Simulation summary

Crystal & Space group & System & Method & Remark & Result \\
\hline
the reaction HCHO* → CH2* + O* on Si-terminated C49-TiSi2(021) (axes a < c < b) & - & - & harmonic transition-state theory on optB88-vdW//rev-vdW-DF2 & the same calculation in rev-vdW-DF2 missed its lab check on barriers & log10 of the reverse rate constant in s⁻¹ at 300 °C, per site at unit coverages -2.7; log10 of the reactive sticking probability at 300 °C 0.0 \\
InGaZnO$_4$ with an amorphous structure & - & O atom (of a hydroxyl; neighbours Zn at 1.99 Å (which has 4 O), Zn at 2.04 Å (6 O), In at 2.15 Å (6 O); H at 1.007 Å; 1.01 Å from the defect) at interstitial H (charge +1; as a hydroxyl; nearest metals Zn at 2.3 Å, Zn at 2.3 Å, Zn at 2.6 Å, Zn at 2.6 Å and In at 2.8 Å), 1 eV broadening, energies calibrated against the measured ZnO peak & r²SCAN with half a core hole & such values missed their lab check; a learned potential made the glass & O K-edge absorption onset at a cross section of 0.25 Mb 533.36 eV; O K-edge XAS intensity-weighted average energy (IWAE, 528–548 eV) 540.71 eV; photon energy of the 1st of 4 absorption maxima at the oxygen K edge 535.1 eV; hν at the 2nd of 4 O K-edge absorption maxima 537.6 eV; O K-edge XAS peak energy E$_{peak}$ (3rd of 4) 541.9 eV; X-ray absorption peak energy E$_p$ (O K edge, 4th of 4 peaks) 546.8 eV \\
m-HfO$_2$ & - & interstitial B, overall spin moment 1 μB when the defect charge is 0, 0 μB when it is -1 & DD-r²SCAN + one-dimensional multiphonon theory with HSE06 coupling & one charge is never the lowest (negative U); one vibration describes it poorly; near or past the s-wave limit, so it only shows fast capture; such values missed their lab check badly, and real capture can be far faster & direct nonradiative multiphonon electron capture cross section at T = 300 K, initial charge state 0 2.7e-13 cm² \\
a-Ta$_2$O$_5$ (4.7 OH/nm²) & - & reaction C5H13O3Si* + H2 → C5H14O3Si + H* at a full inhibitor layer of trimethoxy(propyl)silane (bound by Si(nPr)(OMe)3 + H* → SiC5H13O2* + CH4O; 1.6 per nm²), A = 1.27 nm² per cell & r²SCAN+rVV10 & one patch of a glass that a learned potential made; the slab has a lower form & length of the new H-Ta bond in the product 1.83 Å \\
LuNi$_2$Ge$_2$ & I4/mmm & - & r²SCAN with spin–orbit coupling + Boltzmann transport & the same calculation in r2SCAN missed its lab check & a-axis phonon-limited resistivity at 295 K 30.9 μΩ cm; electron-phonon resistivity at 295 K along [001] 16.0 μΩ cm; directionally averaged electron-phonon resistivity at 295 K 23.6 μΩ cm \\
the gas-phase dissociative ionization e⁻ + Zr(OiPr)4 → Zr(OiPr)3⁺ + OiPr + 2 e⁻ & - & - & PBE0-D3(BJ)//ωB97X-D3(BJ) & not checked against measurements & thermochemical onset at 0 K 10.36 eV \\
solid Zn(C14H24N)(C5Me5) (C14H24N has SMILES Cc1c(C)c(C)[c-](CCCN(C)C)c1C) & - & molecular crystal, sp. gr. P21/c, Z(primitive) = 4 & rev-vdW-DF2 & this method missed its lab check on differences between like compounds; this functional's sublimation energies depend on the pseudopotentials & sublimation energy excluding zero-point and thermal contributions 142.2 kJ/mol; latent heat of sublimation at 298 K, estimated by subtracting 2RT from the static energy 137.2 kJ/mol; cohesive energy of the crystal relative to unrelaxed molecules 149.8 kJ/mol; monomer relaxation energy E(optimized) − E(crystal geometry) -7.6 kJ/mol \\
fluorinated β-Ga2O3(010), with 11.6 F per nm² & - & reaction Ga(HCOO)2* + F* + HCOOH(g) → Ga(HCOO)3* + HF(g) at a top Ga atom (originally bonded to 3 F and 2 O), 1.37 nm² cell & ωB97M-V//r²SCAN+rVV10 & not checked against measurements; a state may be metastable; the surface is metastable, as it has a lower form & energy change on ligand uptake 0.10 eV \\
Hf2Ga3 & Fdd2 & r2SCAN structure, axes c < a < b & r²SCAN with spin–orbit coupling + Boltzmann transport with a constant mean free path & the same calculation in r2SCAN missed its lab check & weak-field ordinary Hall coefficient at 295 K with the magnetic field along the a axis 3.25 ×10⁻¹⁰ m³/C; initial slope dρ_H/dB of the ordinary Hall resistivity for B ∥ b at 295 K (negative if electron-like) 0.901 ×10⁻¹⁰ m³/C; ordinary part of the weak-field Hall coefficient at 295 K for H//c (R$_H$ < 0 if electron-like) 8.09 ×10⁻¹⁰ m³/C; ordinary ⟨R$_H$⟩ (295 K, B → 0, orientation average) 4.08 ×10⁻¹⁰ m³/C \\
baddeleyite (ZrO$_2$) & - & Zr-site Cr, overall spin moment 3 μB when the defect charge is -1, 4 μB when it is -2 & DFT (r2SCAN) & from an extrapolated curve; such values missed their lab check & relaxation energy in charge state -2, from the equilibrium geometry of charge state -1 0.88 eV \\
the gas-phase reaction Mo(CO)5(NCMe) → Mo(CO)4(NCMe) + CO & - & NCMe: acetonitrile & CCSD(T)//PBE0-D3(BJ) & - & BDE at 298 K 147.3 kJ/mol \\
amorphous In-Ga-Zn oxide (In:Ga:Zn = 3:1:2) & - & Ga atom (bonded to 4 O at 1.81 to 1.85 Å), defect-free, quenched sample 1 & DFT (r2SCAN) & such values missed their lab check; a learned potential made the glass & ⁷¹Ga quadrupole coupling constant (C_Q) 20.3 MHz; electric field gradient asymmetry parameter 0.45 \\
surface reaction Al(CH$_3$)$_3$(ads) + ScCl$_3$(ads) → Al(CH$_3$)$_3$Cl(ads) + ScCl$_2$(ads) on Al/Sc-terminated Al$_3$Sc(111) & - & - & harmonic transition-state theory on optB88-vdW//rev-vdW-DF2 & the same calculation in rev-vdW-DF2 missed its lab check on barriers; an adsorbate has partly split; a lower minimum than the products' lies just after the saddle; only an estimate, as no saddle converged & log10 of the reverse rate constant in s⁻¹ at 300 °C, per site at unit coverages 10.5 \\
the reaction Ta(N(CH3)2)5(NH)* → Ta(N(CH3)2)5* + NH* on N-terminated ε-TaN(10-11) & - & - & RPBE//rev-vdW-DF2 & - & reaction barrier measured from the adsorbed reactant 0.29 eV \\
clean p(2×2)-reconstructed Si(100) surface with buckled dimers & - & etch step CHF3(g) → CHF2 (on 1 Si) + F (on 1 Si) (CHF3 breaking its C-F bond), surface area of 1.18 nm² per cell & transition-state theory on r²SCAN+rVV10 & not checked against measurements & log10 of the reaction rate per free site (s⁻¹) from the gas at 1 Torr and 25 °C -2.4; log10 of the reaction rate per free site (s⁻¹) from the gas at 1 Torr and 250 °C -0.6; log10 of the reaction rate per free site (s⁻¹) from the gas at 1 Torr and 600 °C 0.6; common logarithm of the elementary-step rate constant in s⁻¹ at 25 °C, referenced to the adsorbed state 4.0; common logarithm of the elementary-step rate constant in s⁻¹ at 250 °C, referenced to the adsorbed state 7.3; common logarithm of the elementary-step rate constant in s⁻¹ at 600 °C, referenced to the adsorbed state 9.0 \\
Rh(2,4-pentanedionate)2 surface species on (111)-oriented rhodium & - & acac: acetylacetonate & r²SCAN+rVV10//rev-vdW-DF2 & the same calculation in rev-vdW-DF2 missed its lab check; the slab's lower magnetic state isn't used & energy of formation from Rh(s), CH$_4$(g), H$_2$O(g) and H$_2$(g) 9.40 eV \\
a-Al$_2$O$_3$ (7.2 OH/nm²) & - & surface Al atom (bonded to 5 O, and to O of the adsorbate; 2.0 Å below the adsorbate-free surface's top heavy atom) beside intact adsorbed iPrOH, adsorption density 0.90 nm⁻² & r²SCAN+rVV10 & one small patch, and a learned potential made the glass; the surface is metastable, as it has a lower form & shortest Al–O bond length 1.84 Å; maximum Al–O bond length 2.06 Å; Al(surface)-O(adsorbate) bond distance 1.97 Å \\
gas-phase reaction Ru(C2H5)Cp(CO)2 + SiH(NH2)3 → RuH(C2H5)(CO)2 + Si(NH2)3(cyclo[CHCHCHCHCH]) & - & second reactant: a molecular model of a hydride on nitride; surface modeled: silicon nitride & r²SCAN-D4//ωB97X-D3(BJ) & not checked against measurements; the saddle lies below the separated products; another of the model's groups binds in the highest saddle, which may lie too low & enthalpy of activation at 298 K (singlet pathway, from separated reactants) 138.2 kJ/mol \\
polar orthorhombic HfO$_2$ (space group Pca2_1) with 6.25% of the cations replaced by Nb and 3.12% of the anions replaced by N & - & no applied stress, random alloy modelled by one Hf$_{30}$Nb$_2$O$_{62}$N$_2$ SQS, single-domain, axis convention: 1 the longest axis, 3 parallel to P on the fluorite-referenced branch & DFT (r2SCAN) & not checked against measurements & piezoelectric charge constant d33 -1.2 pm/V; piezoelectric charge constant d31 -5.0 pm/V; piezoelectric charge constant d32 -2.1 pm/V; piezoelectric charge constant d15 -4.4 pm/V; piezoelectric charge constant d24 7.5 pm/V; thin-film piezoelectric coefficient d33,f along c, substrate-clamped -3.15 pm/V \\
fourth transition state in the aqueous cleavage of the Si-N bond of Si(NH2)3-NHSiH3 (a cluster model of silicon nitride) by HF with HCl & - & 3 further explicit waters, etchant at 1 mol/L, its parts already together, associative path; at this point: H transfer & ωB97M-V/SMD//B3LYP-D4 & - & Si(central)–N(leaving) Wiberg index 0.54; IAO atomic charge at the Si centre 1.78 e; IAO charge q(N) of the leaving atom -1.02 e \\
B_Ta defect 1.3 Å beneath the Al-terminated (110) surface of Al$_3$Ta & - & boron relaxes away from the ideal site & r²SCAN+rVV10 on rescaled rev-vdW-DF2 geometries & the same calculation in rev-vdW-DF2 missed its lab check on pure metals & energy change on replacing one tantalum atom with boron drawn from gaseous BH$_3$ less 3/2 H$_2$, the removed atom going to solid tantalum 2.57 eV; segregation energy ΔE$_{seg}$ referenced to a like site 4.0 Å beneath the surface (negative values favour this site) -0.03 eV \\
gaseous NbI & - & name: niobium monoiodide & ωB97M-V//ωB97X-D3(BJ) & - & niobium 4d content of the orbital vacated by vertical electron removal 79 %; iodine 5p content of the orbital vacated by vertical electron removal 17 %; residual weight of the vertically ionized orbital after projecting out the occupied free-atom shells 4 %; r$_{rms}$ (ionized orbital, vertical ionization) 1.6 Å \\
phosphosilicate glass with one P to eight Si (modelled as Si32P4O74) & - & reaction P-O + H2 → P-H + H-O of one molecule with one P-O bond, at one 1.55 Å bond picked as typical, with the attacked P bonded to 4 O, and the leaving O to 1 P and 1 Si at an angle of 145° to the bond & PBE0-D3(BJ) on r²SCAN+rVV10 geometries & barely checked against measurements; the glass is a bond-switching model; probably about 0.2 eV too low, to judge by coupled cluster on molecules; the highest of 2 saddles; the H passes by way of another atom; a higher saddle may lie on the way & transition-state energy relative to the gas-phase molecule and pristine glass 2.23 eV; barrier height from the molecule's lowest-energy configuration adjacent to the bond 2.07 eV \\
H-segregated Cu(111)/3C-SiC(-1-1-1) coincidence interface, C-terminated & - & 0.72 nm² of interface per solute atom, surface cell ratio 13:9, relative rotation 13.9°, residual SiC strain -1.4% / -1.4% & DFT (r2SCAN) & this method missed its lab check; an idealized interface, with no sites tried inside the SiC & ΔW$_{sep}$ per solute atom (Rice-Wang), solute on the Cu fracture surface, negative for embrittlement -0.27 eV; change in work of separation per area for cleavage that leaves the solute on copper -0.06 J/m^2 \\
polar orthorhombic HfO$_2$ (space group Pca2_1) with 12.5% of the cations replaced by La and 6.25% of the anions replaced by F & - & zero pressure, single Hf$_{28}$La$_4$O$_{60}$F$_4$ SQS realization, uniform (no nucleation or domain walls) switching through the tetragonal phase & DFT (LDA) & the same calculation in r2SCAN+rVV10 missed its lab check; the tetragonal structure is distorted; real films switch at far lower fields & intrinsic coercive field from the maximum slope of the switching path, forward 18.3 MV/cm; ideal coercive field from the steepest point of the switching energy profile, backward 11.8 MV/cm \\
A-type La$_2$O$_3$ & - & vacancy-mediated F diffusion on the O sublattice, path: the lowest for long-range travel within one plane, charge +3 & DFT-PBEsol & the pair may not be bound; a rival form or path lies close; not checked against measurements & lowest principal value of the migration dipole tensor, P$_{saddle}$ − ⟨P$_{ground}$⟩ with the ground state averaged over its orientations (positive when it dilates the lattice) 1.0 eV; middle eigenvalue of ΔP = P$_{saddle}$ − ⟨P$_{ground}$ state⟩, with ⟨ ⟩ the average over orientations (positive for lattice expansion) 4.2 eV; ΔP$_{max}$, largest principal elastic dipole of the transition state after subtracting the orientation-averaged ground-state dipole (positive for dilatation of the crystal) 5.9 eV \\
isolated Fe⁰–As⁰ atom pair & - & lowest electronic state found, relative to the separated-atom limit & scalar-relativistic MP2 & not checked against measurements & interaction energy at a separation of 0.4 Å 2707.0 eV; interaction energy at a separation of 0.45 Å 1878.4 eV; interaction energy at a separation of 0.5 Å 1347.3 eV; interaction energy at a separation of 0.6 Å 756.8 eV; interaction energy at a separation of 0.7 Å 452.5 eV; interaction energy at a separation of 0.8 Å 274.4 eV \\
Ta & Im-3m & (112)[-1-11] shear loading, all other σ$_{ij}$ = 0 & DFT (r2SCAN) & past the first instability in r2SCAN & strain energy at 17.5% shear strain 79.7 meV/atom; strain energy at 19.1% shear strain 91.1 meV/atom; strain energy at 21% shear strain 104.5 meV/atom; strain energy at 24.5% shear strain 128.2 meV/atom \\
polar o-phase of Hf$_{0.5}$Zr$_{0.5}$O$_2$ (Pca2₁) & - & film orientation (001), -1% biaxial strain, Hf$_{16}$Zr$_{16}$O$_{64}$ simulation cell, one quasi-random structure & r²SCAN+rVV10 & - & V/N$_{cation}$ 33.04 Å³; avg. polar displacement of anions vs. ideal fluorite lattice sites 0.296 Å; (σ$_{xx}$ + σ$_{yy}$)/2 with z along the plane normal, tensile positive -5.0 GPa \\
interstitial C inside the layer in free-standing monolayer 1T-HfS2 & - & - & r²SCAN+rVV10 with spin–orbit coupling & the same atoms are lower as another defect; one charge is never the lowest in HSE06 (negative U); such values missed their lab check & (+/2+) defect level above the top of the valence band 0.41 eV; (+/2+) defect level below the bottom of the conduction band 1.16 eV; ε(+2/+1) − E$_{vac}$ -6.23 eV; (0/+) defect level above the top of the valence band 0.38 eV; (0/+) defect level below the bottom of the conduction band 1.18 eV; ε(+1/0) − E$_{vac}$ -6.26 eV \\
AlH(CH$_3$) on CH$_3$-covered, Al-terminated θ-CuAl$_2$(001) (CH$_3$ coverage 6.8 nm⁻²) & - & in-plane cell area 1.46 nm² & rev-vdW-DF2 & the surface itself rearranges; the layer rearranges into a higher form than its reference, and a lower one may exist & shortest Al–Cu bond length between adsorbate and surface 2.51 Å; shortest Al(adsorbate)–Al(surface) bond length 2.62 Å; shortest H–Al bond length between adsorbate and surface 1.75 Å; Al-C bond length of the adsorbed species 1.97 Å; C-H bond length of the adsorbed species 1.10 Å; Al-H bond length of the adsorbed species 1.73 Å \\
gas-phase reaction PH2(NiPr2) → PH + HNiPr2 & - & - & PBE0-D3(BJ) & not checked against measurements & ΔH$_{rxn}$ at 298 K 197.1 kJ/mol; reaction entropy ΔS$_r$ (298 K, 1 bar) 159 J/(mol K) \\